Simulation summary

BaGe₂P₂(100) slab [P4₂mc], top layer half a plane of Ba, then Ge, from the bulk band edges by DFT-HSE06 => ionization potential 2.48 eV
Ti₂MnS₆(0001) slab [P-3m1], top layer S, then Ti, S, S and Mn, from the bulk band edges by DFT-HSE06 => ionization potential 6.22 eV
NiSc7Cl12 [R-3], (10-10) surface, ending in Cl over Cl, Cl, half a plane of Sc, ScCl, Cl, ScCl and NiSc, from the bulk band edges by DFT-r2SCAN => ionization potential 3.81 eV
barium tungstate-II(001) slab, top layer O, then 2 O, from the bulk band edges by DFT-HSE06 => ionization potential 6.69 eV
Ba₂AgP₂O₈(100) slab [C2/m], top layer half a plane of Ag, then O, from the bulk band edges by DFT-r2SCAN => ionization potential 5.98 eV
huntite-type samarium ferroborate(11-23) slab, top layer half a plane of O, then half a plane of Fe, B, 2 O, half a plane of O, O, half a plane of B, Fe, 2 O, 2 O, B (out of BO) and 2 Fe, from the bulk band edges by r2SCAN+U (remark: 4f levels left out) => ionization potential 7.13 eV
Ag2MgSnS4 [I-4], (112) surface, ending in half a plane of S over 2 S and Ag2MgSn, from the bulk band edges by DFT-r2SCAN => ionization potential 6.48 eV
Ba3CaRu2O9 [P63/mmc], (0001) surface, ending in half a plane of Ca over 3 O, from the bulk band edges by DFT-r2SCAN => ionization potential 3.09 eV